Simulation summary

Co5Al6 [Immm] by DFT (r2SCAN) => heat of formation -0.50 eV/atom